Calculations on RbHS$_3$ (P2$_1$) with HSE06 hybrid DFT yield a calculated band gap of 3.0 eV.